Relaxed structures from a DFT study of P on C's site near the interface of SiO2 on the polar faces of 4H-SiC

They can include metastable forms and reference structures, such as a clean host or a free molecule. Learned potentials proposed many of the starting structures, and made any amorphous part.

A periodic cell (C90H8O63PSi120, charge +2, net moment 1 μB), relaxed in r2SCAN:
282
Lattice="11.0972 0 0 -0.4268 11.089 0 -0.8096 0.6209 25.9901" pbc="T T T"
C 4.056 4.64 0.489
C 4.924 1.64 0.635
C 3.173 7.629 0.609
C 10.851 0.111 0.747
C 7.962 1.043 0.709
C 1.883 2.387 0.74
C 0.962 5.294 0.694
C 6.164 6.864 0.683
C 8.281 9.028 0.687
C 2.317 10.564 0.738
C 10.009 3.049 0.765
C 7.027 3.888 0.756
C 9.191 6.057 0.777
C 0.188 8.292 0.782
C 5.301 9.82 0.765
Si 3.62 2.906 1.22
Si 2.756 5.868 1.156
Si 7.028 10.326 1.25
Si 6.586 2.177 1.33
Si 5.733 5.136 1.278
Si 7.848 7.337 1.341
Si 4.877 8.092 1.316
Si 1.901 8.828 1.326
Si 4.028 11.049 1.345
Si 1.457 0.665 1.361
Si 0.595 3.575 1.37
Si 8.731 4.311 1.373
Si -0.224 6.606 1.427
Si 9.981 9.507 1.364
Si 9.63 1.364 1.479
C 3.618 2.902 3.147
C 2.747 5.846 3.107
C 1.469 0.672 3.242
C 6.595 2.151 3.216
C 0.617 3.613 3.244
C 8.734 4.359 3.243
C 5.728 5.113 3.177
C 7.88 7.319 3.217
C 4.879 8.074 3.2
C 1.906 8.809 3.214
C 10.003 9.523 3.243
C 7.036 10.313 3.172
C 4.035 11.038 3.225
C 9.602 1.39 3.312
C -0.222 6.574 3.269
Si 6.169 0.432 3.845
Si 3.183 1.183 3.841
Si 5.307 3.39 3.826
Si 2.338 4.13 3.806
Si 7.435 5.596 3.842
Si 4.447 6.345 3.808
Si 1.499 7.08 3.838
Si 6.589 8.577 3.821
Si 0.209 1.899 3.905
Si 8.297 2.635 3.874
Si 10.442 4.846 3.877
Si 9.58 7.813 3.879
Si 3.607 9.312 3.85
Si 0.62 10.033 3.866
Si 8.726 10.755 3.883
C 6.171 0.42 5.739
C 3.184 1.177 5.744
C 5.313 3.385 5.726
C 2.341 4.131 5.717
C 7.442 5.6 5.732
C 4.452 6.345 5.711
C 1.492 7.077 5.731
C 6.591 8.568 5.719
C 3.608 9.307 5.745
C 0.2 1.903 5.778
C 8.299 2.636 5.753
C 10.442 4.855 5.755
C 9.585 7.812 5.758
C 0.623 10.034 5.76
C 8.727 10.759 5.762
Si 5.73 5.114 6.348
Si 1.48 0.675 6.386
Si 9.581 1.4 6.373
Si 6.589 2.143 6.359
Si 3.611 2.899 6.368
Si 0.639 3.633 6.369
Si 8.729 4.365 6.361
Si 2.762 5.847 6.369
Si -0.215 6.581 6.362
Si 7.866 7.33 6.353
Si 4.885 8.067 6.354
Si 1.907 8.8 6.373
Si 10.014 9.536 6.388
Si 7.02 10.281 6.378
Si 4.038 11.03 6.375
C 9.577 1.399 8.248
C 6.586 2.137 8.242
C 0.643 3.636 8.249
C 8.732 4.366 8.239
C 5.727 5.118 8.234
C -0.212 6.588 8.238
C 7.863 7.34 8.229
C 4.887 8.064 8.249
C 1.474 0.682 8.275
C 3.61 2.899 8.268
C 2.758 5.85 8.27
C 1.906 8.8 8.263
C 10.014 9.543 8.273
C 7.021 10.285 8.269
C 4.035 11.027 8.28
Si 10.039 3.115 8.844
Si 6.996 3.867 8.828
Si 9.163 6.122 8.82
Si 7.875 0.924 8.901
Si 4.887 1.675 8.903
Si 1.908 2.41 8.913
Si 4.034 4.62 8.908
Si 1.052 5.354 8.904
Si 6.167 6.836 8.882
Si 3.189 7.573 8.906
Si 0.198 8.306 8.894
Si 8.302 9.051 8.897
Si 5.323 9.778 8.889
Si 2.314 10.526 8.884
Si -0.665 11.274 8.901
C 10.049 3.104 10.707
C 6.987 3.857 10.682
C 9.16 6.131 10.669
C 7.877 0.929 10.815
C 4.884 1.683 10.837
C 1.905 2.422 10.825
C 4.038 4.624 10.818
C 1.049 5.352 10.817
C 6.168 6.836 10.785
C 3.193 7.577 10.819
C 0.196 8.302 10.788
C 8.304 9.054 10.796
C 5.328 9.774 10.799
C 2.3 10.527 10.777
C -0.668 11.285 10.798
Si 8.734 4.369 11.101
Si 4.021 11.009 11.276
Si 1.463 0.698 11.413
Si 9.583 1.437 11.448
Si 6.617 2.175 11.441
Si 5.773 5.098 11.391
Si -0.262 6.569 11.396
Si 7.884 7.309 11.392
Si 1.895 8.796 11.423
Si 10.024 9.551 11.4
Si 7.036 10.29 11.437
Si 3.592 2.924 11.489
Si 0.597 3.633 11.458
Si 2.759 5.854 11.455
Si 4.899 8.055 11.466
C 8.746 4.365 12.825
C 1.431 0.715 13.283
C 5.826 5.07 13.273
C -0.301 6.537 13.299
C 7.903 7.283 13.292
C 1.851 8.769 13.31
C 10.051 9.562 13.274
C 7.083 10.272 13.333
C 9.56 1.463 13.425
C 6.659 2.22 13.386
C 0.552 3.639 13.418
C 2.772 5.883 13.363
C 4.932 8.008 13.428
C 3.569 3.001 13.46
P 4.024 10.976 13.495
Si 7.641 5.452 13.81
Si 8.375 2.921 13.887
Si 10.191 4.812 13.862
Si 4.561 6.255 13.942
Si 1.38 7.053 13.915
Si 9.598 7.824 13.865
Si 0.634 10.062 13.916
Si 8.784 10.768 13.941
Si 0.166 1.897 14.012
Si 5.357 3.422 13.983
Si 6.674 8.525 13.992
Si 6.444 0.514 14.069
Si 2.983 1.369 14.066
Si 2.22 4.245 14.054
Si 3.489 8.949 14.154
C 8.724 4.426 15.159
H 1.244 7.11 15.368
O 9.541 7.953 15.495
O 5.52 3.602 15.611
O 4.763 6.118 15.573
O 6.992 8.58 15.619
O 0.723 10.245 15.555
O 8.764 10.519 15.573
O 6.233 0.462 15.656
O 2.835 1.237 15.686
O 0.317 1.647 15.672
O 1.963 4.487 15.669
O 3.257 8.761 15.741
H 8.704 4.46 16.245
Si 8.495 9.014 16.162
Si 1.454 0.591 16.288
Si 5.166 4.876 16.556
H 10.358 1.78 17.125
Si 2.364 5.061 17.144
Si 6.254 0.756 17.239
O 2.384 6.675 17.217
Si 3.026 8.158 17.247
O 7.45 1.815 17.412
O 3.853 4.499 17.418
O 6.251 5.26 17.68
O 8.75 8.97 17.728
O 4.881 1.454 17.757
O 4.507 8.143 17.869
O 6.047 10.39 17.928
O 1.191 11.499 17.871
O 10.021 1.536 17.999
O 2.041 9.08 18.131
O 1.461 4.463 18.339
Si 8.627 2.182 18.453
O 8.759 3.803 18.543
O 8.965 6.507 18.743
Si 5.557 9.042 18.699
Si 8.386 8.005 18.976
Si 1.45 10.324 18.992
O 6.772 8.049 19.067
Si 4.555 2.197 19.175
O 2.988 2.552 19.339
Si 5.883 5.025 19.287
O 5.479 3.471 19.446
Si 8.717 5.097 19.519
Si 1.863 3.644 19.695
O 0.031 10.042 19.687
O 8.169 1.482 19.835
H 4.83 5.921 19.755
O 4.835 9.513 20.049
O 7.234 5.226 20.156
O 2.494 10.668 20.201
O 4.997 1.125 20.292
O 0.513 2.955 20.268
O 9.01 8.632 20.314
O 9.816 4.884 20.678
Si 4.048 10.749 20.705
O 2.414 4.644 20.88
Si 10.066 9.723 20.859
Si 8.663 1.194 21.337
Si -0.524 3.612 21.343
O 9.252 11.02 21.378
O 1.053 6.718 21.742
O 9.494 2.513 21.794
O -0.239 9.048 22.1
Si 1.647 5.266 22.171
O 7.338 0.945 22.252
O 4.494 10.678 22.261
O 0.407 4.247 22.535
Si 0.196 7.651 22.747
Si 5.61 11.526 23.087
O 9.961 6.805 23.184
O 2.535 5.546 23.499
O 5.224 1.575 23.863
O 1.138 7.917 24.047
O 8.823 4.464 24.088
O 4.091 3.707 24.209
O 9.775 2.034 24.318
O 5.092 5.987 24.305
O 3.943 8.183 24.256
O 6.697 8.235 24.271
O 2.395 10.119 24.321
O 8.707 10.376 24.322
O 6.147 10.642 24.321
O -0.001 11.227 24.319
O 2.609 1.592 24.354
Si 9.585 5.877 24.434
Si 3.679 5.188 24.585
Si 4.059 2.214 24.74
Si 2.446 8.562 24.742
Si 5.328 7.513 24.798
Si 7.318 9.669 24.819
Si 1.499 11.319 24.88
Si 9.636 11.622 24.869
Si 8.797 3.121 25.026
O 7.446 2.137 25.312
O -0.106 5.698 25.279
O 8.564 6.771 25.349
H 0.991 3.021 25.635
H 6.251 4.496 25.652
H -0.641 8.863 25.677
H 4.458 10.45 25.663

A periodic cell (C90H8O63PSi120, charge +1), relaxed in HSE06:
282
Lattice="11.0972 0 0 -0.4268 11.089 0 -0.8096 0.6209 25.9901" pbc="T T T"
C 4.06 4.638 0.506
C 3.169 7.626 0.632
C 7.964 1.048 0.735
C 4.931 1.638 0.656
C 0.97 5.301 0.726
C 6.157 6.866 0.706
C 8.275 9.031 0.71
C 10.852 0.113 0.777
C 1.887 2.383 0.765
C 10.014 3.053 0.798
C 7.032 3.892 0.781
C 9.185 6.068 0.808
C 0.183 8.291 0.808
C 5.304 9.82 0.787
C 2.318 10.562 0.765
Si 3.626 2.902 1.235
Si 2.752 5.854 1.169
Si 5.737 5.132 1.292
Si 7.855 7.322 1.35
Si 4.876 8.088 1.332
Si 1.896 8.82 1.344
Si 7.034 10.328 1.271
Si 1.46 0.663 1.383
Si 6.596 2.177 1.351
Si 0.607 3.581 1.387
Si 8.737 4.321 1.392
Si -0.225 6.586 1.436
Si 9.982 9.5 1.38
Si 4.033 11.046 1.363
Si 9.633 1.366 1.501
C 2.751 5.845 3.122
C 6.595 2.154 3.237
C 3.62 2.902 3.162
C 5.728 5.114 3.193
C 7.877 7.321 3.233
C 4.878 8.074 3.216
C 1.906 8.807 3.232
C 7.035 10.315 3.191
C 4.035 11.039 3.242
C 1.47 0.67 3.262
C 9.603 1.39 3.335
C 0.62 3.611 3.264
C 8.736 4.36 3.264
C -0.221 6.573 3.289
C 10.001 9.522 3.261
Si 3.186 1.182 3.849
Si 5.31 3.39 3.834
Si 2.341 4.129 3.813
Si 7.438 5.597 3.847
Si 4.448 6.343 3.813
Si 1.498 7.073 3.842
Si 6.593 8.574 3.826
Si 6.172 0.431 3.853
Si 0.211 1.898 3.914
Si 8.299 2.636 3.882
Si 10.445 4.846 3.885
Si 9.582 7.805 3.882
Si 3.607 9.309 3.857
Si 0.619 10.028 3.873
Si 8.727 10.752 3.891
C 6.171 0.419 5.748
C 5.314 3.384 5.736
C 2.343 4.13 5.726
C 7.442 5.599 5.74
C 4.454 6.344 5.719
C 1.495 7.075 5.739
C 6.591 8.568 5.727
C 3.185 1.176 5.754
C 0.201 1.902 5.788
C 8.299 2.635 5.763
C 10.443 4.853 5.765
C 9.586 7.81 5.766
C 3.609 9.306 5.753
C 0.623 10.032 5.768
C 8.727 10.757 5.773
Si 5.73 5.115 6.346
Si 7.865 7.331 6.348
Si 1.481 0.673 6.385
Si 9.58 1.398 6.371
Si 6.588 2.142 6.357
Si 3.612 2.899 6.367
Si 0.641 3.633 6.367
Si 8.729 4.365 6.359
Si 2.763 5.847 6.368
Si -0.215 6.581 6.357
Si 4.886 8.067 6.351
Si 1.908 8.798 6.37
Si 10.012 9.534 6.386
Si 7.019 10.28 6.377
Si 4.038 11.029 6.374
C 9.578 1.396 8.247
C 6.587 2.134 8.242
C 0.646 3.634 8.249
C 8.733 4.363 8.241
C 5.728 5.117 8.234
C -0.21 6.586 8.237
C 7.863 7.338 8.228
C 4.888 8.062 8.249
C 1.476 0.679 8.277
C 3.611 2.896 8.269
C 2.76 5.848 8.271
C 1.907 8.797 8.263
C 10.015 9.54 8.274
C 7.022 10.284 8.271
C 4.036 11.025 8.283
Si 10.041 3.111 8.833
Si 6.996 3.865 8.818
Si 9.164 6.122 8.808
Si 7.876 0.923 8.893
Si 4.888 1.674 8.897
Si 1.91 2.408 8.905
Si 4.035 4.618 8.9
Si 1.053 5.351 8.896
Si 6.167 6.834 8.873
Si 3.19 7.571 8.897
Si 0.2 8.303 8.885
Si 8.303 9.05 8.887
Si 5.324 9.775 8.882
Si 2.314 10.523 8.877
Si -0.665 11.272 8.892
C 10.052 3.099 10.697
C 6.987 3.853 10.672
C 9.163 6.13 10.657
C 7.878 0.927 10.808
C 4.886 1.68 10.832
C 1.907 2.419 10.819
C 4.039 4.62 10.812
C 1.051 5.348 10.809
C 6.168 6.834 10.777
C 3.195 7.573 10.811
C 0.199 8.298 10.779
C 8.304 9.051 10.788
C 5.33 9.771 10.792
C 2.301 10.524 10.771
C -0.667 11.281 10.791
Si 8.736 4.364 11.073
Si 4.022 11.006 11.258
Si 1.464 0.694 11.397
Si 9.585 1.433 11.434
Si 6.619 2.173 11.427
Si 0.599 3.629 11.444
Si 5.775 5.094 11.373
Si 2.761 5.85 11.439
Si -0.26 6.565 11.378
Si 7.886 7.305 11.374
Si 1.897 8.792 11.407
Si 10.025 9.547 11.382
Si 7.037 10.287 11.421
Si 3.594 2.921 11.477
Si 4.9 8.051 11.451
C 8.749 4.36 12.797
C 1.431 0.711 13.268
C 5.83 5.067 13.256
C 2.775 5.88 13.346
C -0.299 6.529 13.28
C 7.905 7.276 13.272
C 1.853 8.765 13.296
C 10.052 9.556 13.256
C 7.084 10.268 13.319
C 9.559 1.458 13.411
C 6.661 2.218 13.371
C 3.57 2.998 13.449
C 0.553 3.634 13.405
C 4.934 8.005 13.413
P 4.026 10.971 13.48
Si 10.191 4.807 13.833
Si 7.646 5.445 13.781
Si 9.6 7.817 13.839
Si 8.377 2.919 13.858
Si 4.565 6.25 13.92
Si 1.382 7.047 13.892
Si 0.635 10.058 13.894
Si 8.785 10.76 13.921
Si 2.981 1.363 14.05
Si 0.166 1.891 13.994
Si 5.36 3.421 13.964
Si 2.221 4.243 14.035
Si 6.678 8.519 13.967
Si 6.448 0.512 14.054
Si 3.49 8.942 14.138
C 8.727 4.421 15.121
H 1.249 7.104 15.345
O 4.768 6.115 15.549
O 9.545 7.94 15.468
O 0.72 10.239 15.532
O 6.243 0.474 15.642
O 5.522 3.606 15.589
O 6.999 8.567 15.591
O 8.767 10.5 15.55
O 2.829 1.225 15.667
O 0.316 1.636 15.654
O 1.961 4.49 15.65
O 3.26 8.76 15.727
Si 8.498 8.996 16.132
H 8.71 4.455 16.207
Si 1.45 0.58 16.266
Si 5.166 4.877 16.532
H 10.351 1.788 17.1
Si 2.365 5.065 17.121
Si 6.252 0.755 17.226
O 2.385 6.678 17.191
Si 3.022 8.16 17.231
O 7.454 1.796 17.423
O 3.852 4.506 17.391
O 4.883 1.461 17.74
O 6.243 5.255 17.663
O 8.747 8.939 17.697
O 1.186 11.476 17.848
O 4.494 8.152 17.87
O 6.028 10.387 17.907
O 10.026 1.556 17.977
O 2.029 9.068 18.117
O 1.472 4.479 18.325
Si 8.632 2.179 18.453
O 8.745 3.8 18.535
O 8.956 6.495 18.749
Si 5.552 9.046 18.693
Si 8.383 7.997 18.96
Si 1.45 10.314 18.981
O 6.771 8.057 19.05
Si 4.546 2.198 19.156
O 2.983 2.562 19.316
Si 5.871 5.021 19.267
O 5.467 3.471 19.429
Si 8.705 5.085 19.521
Si 1.867 3.66 19.683
H 4.82 5.919 19.734
O 0.042 10.038 19.696
O 8.201 1.479 19.838
O 4.847 9.521 20.047
O 7.217 5.219 20.141
O 0.515 2.973 20.242
O 2.506 10.658 20.176
O 4.985 1.127 20.269
O 9.015 8.632 20.284
O 9.792 4.856 20.682
Si 4.053 10.753 20.7
O 2.422 4.649 20.867
Si 10.072 9.703 20.86
Si 8.678 1.179 21.343
Si -0.514 3.601 21.34
O 9.249 10.993 21.375
O 9.532 2.481 21.796
O 1.057 6.701 21.758
O -0.247 9.008 22.092
O 7.342 0.946 22.239
Si 1.663 5.254 22.176
O 4.505 10.696 22.249
O 0.429 4.227 22.516
Si 0.199 7.626 22.771
Si 5.618 11.535 23.093
O 9.976 6.782 23.218
O 2.554 5.518 23.497
O 5.226 1.58 23.862
O 8.833 4.46 24.123
O 1.151 7.911 24.052
O 4.104 3.703 24.234
O 9.767 2.034 24.346
O 5.086 5.994 24.324
O 3.937 8.184 24.281
O 6.68 8.249 24.296
O 2.379 10.115 24.344
O 6.158 10.651 24.318
O -0.002 11.244 24.349
O 2.624 1.582 24.378
O 8.707 10.383 24.355
Si 9.593 5.873 24.488
Si 3.685 5.182 24.61
Si 4.07 2.211 24.765
Si 5.322 7.517 24.829
Si 2.443 8.562 24.773
Si 7.315 9.675 24.848
Si 1.498 11.321 24.913
Si 9.634 11.628 24.906
Si 8.799 3.122 25.066
O -0.097 5.665 25.307
O 7.451 2.143 25.352
O 8.557 6.763 25.368
H 0.995 3.012 25.661
H 6.255 4.501 25.677
H -0.646 8.867 25.704
H 4.463 10.451 25.685

A periodic cell (C90H8O63PSi120, charge -1), relaxed in HSE06:
282
Lattice="11.0972 0 0 -0.4268 11.089 0 -0.8096 0.6209 25.9901" pbc="T T T"
C 4.064 4.632 0.5
C 3.173 7.621 0.628
C 7.968 1.043 0.733
C 4.934 1.632 0.653
C 0.976 5.295 0.728
C 6.16 6.861 0.705
C 8.275 9.027 0.707
C 10.855 0.104 0.784
C 1.889 2.377 0.763
C 10.017 3.049 0.802
C 7.036 3.887 0.779
C 9.189 6.064 0.806
C 0.185 8.285 0.805
C 5.308 9.815 0.783
C 2.322 10.556 0.763
Si 3.628 2.896 1.237
Si 2.757 5.849 1.174
Si 5.74 5.127 1.295
Si 4.879 8.084 1.334
Si 1.898 8.814 1.346
Si 7.036 10.324 1.276
Si 1.464 0.657 1.388
Si 6.6 2.173 1.352
Si 0.611 3.575 1.393
Si 8.74 4.318 1.396
Si -0.222 6.58 1.439
Si 7.858 7.318 1.352
Si 9.984 9.492 1.387
Si 4.037 11.04 1.366
Si 9.636 1.36 1.506
C 2.754 5.842 3.118
C 6.597 2.151 3.231
C 3.622 2.899 3.156
C 5.73 5.111 3.189
C 7.879 7.318 3.229
C 4.88 8.072 3.211
C 1.907 8.803 3.227
C 7.037 10.312 3.187
C 4.037 11.035 3.236
C 1.472 0.666 3.26
C 9.605 1.385 3.333
C 0.622 3.607 3.262
C 8.738 4.357 3.261
C -0.219 6.57 3.287
C 10.002 9.517 3.26
Si 5.312 3.387 3.838
Si 2.343 4.127 3.818
Si 4.45 6.341 3.819
Si 1.5 7.071 3.848
Si 6.594 8.571 3.832
Si 6.173 0.428 3.858
Si 3.188 1.179 3.854
Si 0.214 1.894 3.92
Si 8.301 2.633 3.886
Si 10.448 4.843 3.89
Si 7.439 5.595 3.852
Si 9.584 7.802 3.889
Si 3.609 9.306 3.862
Si 0.621 10.024 3.88
Si 8.728 10.748 3.899
C 6.172 0.418 5.739
C 3.187 1.175 5.745
C 5.314 3.383 5.729
C 2.344 4.13 5.718
C 7.442 5.598 5.736
C 4.453 6.345 5.714
C 1.495 7.074 5.735
C 6.59 8.567 5.723
C 3.609 9.305 5.745
C 0.203 1.899 5.784
C 8.301 2.634 5.756
C 10.445 4.851 5.761
C 9.586 7.808 5.764
C 0.624 10.03 5.766
C 8.727 10.754 5.77
Si 1.485 0.672 6.396
Si 9.581 1.396 6.378
Si 6.589 2.139 6.362
Si 3.611 2.897 6.373
Si 0.643 3.631 6.373
Si 8.729 4.363 6.363
Si 5.728 5.114 6.351
Si 2.764 5.847 6.376
Si -0.213 6.58 6.365
Si 7.864 7.331 6.357
Si 4.883 8.069 6.364
Si 1.911 8.799 6.383
Si 10.013 9.533 6.396
Si 7.016 10.279 6.388
Si 4.038 11.027 6.382
C 9.579 1.394 8.243
C 6.585 2.133 8.227
C 0.646 3.633 8.243
C 8.732 4.364 8.231
C 5.724 5.12 8.226
C -0.21 6.588 8.234
C 7.86 7.341 8.226
C 4.884 8.068 8.248
C 1.481 0.678 8.272
C 3.607 2.896 8.255
C 2.759 5.848 8.267
C 1.911 8.8 8.261
C 10.015 9.54 8.273
C 7.015 10.284 8.266
C 4.035 11.026 8.263
Si 10.04 3.111 8.834
Si 6.99 3.863 8.815
Si 9.162 6.123 8.811
Si 7.869 0.92 8.894
Si 4.881 1.664 8.909
Si 1.912 2.405 8.911
Si 4.032 4.613 8.905
Si 1.054 5.349 8.901
Si 6.16 6.841 8.882
Si 3.19 7.574 8.911
Si 0.206 8.308 8.895
Si 8.297 9.056 8.898
Si 5.307 9.791 8.918
Si 2.333 10.529 8.909
Si -0.657 11.272 8.901
C 10.05 3.098 10.688
C 6.984 3.859 10.657
C 9.161 6.129 10.652
C 7.867 0.925 10.791
C 4.88 1.688 10.787
C 1.909 2.415 10.813
C 4.034 4.621 10.805
C 1.051 5.342 10.804
C 6.162 6.841 10.774
C 3.192 7.577 10.816
C 0.203 8.297 10.778
C 8.301 9.056 10.789
C 5.31 9.789 10.799
C 2.316 10.529 10.771
C -0.664 11.283 10.788
Si 8.729 4.362 11.068
Si 1.489 0.678 11.405
Si 9.571 1.425 11.417
Si 6.584 2.166 11.402
Si 0.602 3.618 11.442
Si 5.769 5.1 11.367
Si 2.762 5.851 11.443
Si -0.257 6.565 11.375
Si 7.879 7.309 11.372
Si 1.908 8.82 11.418
Si 10.028 9.548 11.383
Si 7.003 10.288 11.427
Si 3.611 2.898 11.472
Si 4.897 8.084 11.463
Si 4.018 11.05 11.542
C 8.735 4.344 12.789
C 5.819 5.079 13.248
C 1.478 0.696 13.27
C 6.614 2.193 13.313
C 2.772 5.858 13.348
C -0.293 6.521 13.264
C 7.901 7.275 13.267
C 1.875 8.786 13.302
C 10.053 9.555 13.254
C 7.042 10.276 13.318
C 9.548 1.445 13.361
C 3.588 2.946 13.425
C 0.55 3.616 13.402
C 4.921 8.034 13.413
Si 8.34 2.882 13.833
Si 10.185 4.789 13.821
Si 7.635 5.438 13.769
Si 9.605 7.808 13.819
Si 5.351 3.407 13.919
Si 4.55 6.271 13.921
Si 1.396 7.051 13.903
Si 0.657 10.07 13.892
Si 8.76 10.759 13.902
Si 0.156 1.864 13.966
Si 2.234 4.197 14.03
Si 6.666 8.531 13.956
Si 6.383 0.506 14.116
Si 3.069 1.28 14.114
Si 3.506 9.015 14.193
P 4.07 10.95 15.036
C 8.71 4.396 15.105
H 1.162 7.032 15.345
O 9.552 7.898 15.454
O 0.794 10.3 15.529
O 8.829 10.464 15.524
O 6.928 0.853 15.649
O 0.075 1.562 15.623
O 5.521 3.574 15.555
O 1.961 4.511 15.64
O 4.771 6.082 15.55
O 3.12 8.333 15.646
O 7.013 8.57 15.588
O 2.514 1.629 15.664
Si 8.526 8.981 16.103
H 8.693 4.426 16.191
Si 1.339 0.68 16.254
Si 5.162 4.83 16.504
H 10.1 1.629 16.945
Si 6.275 0.87 17.143
Si 2.358 5.005 17.13
Si 2.971 8.081 17.222
O 3.855 4.451 17.381
O 2.353 6.596 17.381
O 4.839 1.526 17.639
O 6.246 5.206 17.64
O 7.254 2.007 17.744
O 8.813 8.939 17.67
O 4.463 8.218 17.819
O 6.017 10.461 17.799
O 1.126 11.503 17.834
O 9.88 1.484 17.877
O 1.987 9.063 18.059
O 1.451 4.365 18.304
Si 8.622 2.223 18.517
O 8.883 3.829 18.608
Si 5.557 9.114 18.581
O 8.976 6.539 18.829
Si 8.387 8.048 18.939
O 6.775 8.11 18.94
Si 1.448 10.323 18.922
Si 4.537 2.213 19.085
Si 5.863 5.031 19.24
O 2.961 2.495 19.346
O 5.367 3.523 19.476
Si 8.727 5.115 19.57
Si 1.85 3.603 19.68
H 4.862 5.999 19.683
O 0.067 10.053 19.711
O 8.325 1.503 19.924
O 4.918 9.554 19.989
O 7.211 5.201 20.126
O 2.544 10.653 20.098
O 5.036 1.132 20.172
O 0.482 2.967 20.278
O 8.967 8.731 20.273
Si 4.091 10.773 20.616
O 2.414 4.62 20.849
O 9.776 4.892 20.778
Si 10.087 9.728 20.863
Si 8.741 1.194 21.422
Si -0.515 3.623 21.388
O 9.327 11.019 21.471
O 1.079 6.69 21.749
O 9.554 2.511 21.904
O -0.244 8.979 22.075
Si 1.69 5.243 22.162
O 4.518 10.731 22.184
O 7.377 0.95 22.28
O 0.46 4.233 22.548
Si 0.214 7.61 22.759
Si 5.622 11.529 23.074
O 9.993 6.768 23.218
O 2.592 5.521 23.476
O 5.225 1.559 23.866
O 1.165 7.902 24.041
O 8.843 4.452 24.128
O 4.113 3.692 24.233
O 5.102 5.985 24.325
O 3.946 8.175 24.279
O 6.692 8.234 24.299
O 2.386 10.108 24.342
O 6.139 10.618 24.293
O 2.625 1.574 24.377
O 9.79 2.031 24.378
O 8.699 10.388 24.36
O 0.001 11.225 24.355
Si 9.606 5.865 24.49
Si 3.699 5.174 24.607
Si 4.074 2.2 24.766
Si 5.33 7.509 24.833
Si 2.45 8.554 24.771
Si 7.31 9.671 24.847
Si 1.503 11.311 24.915
Si 9.64 11.618 24.92
Si 8.807 3.118 25.075
O 7.457 2.139 25.347
O -0.084 5.66 25.308
O 8.569 6.757 25.365
H 0.995 3.006 25.66
H 6.261 4.496 25.675
H -0.647 8.862 25.702
H 4.469 10.448 25.681
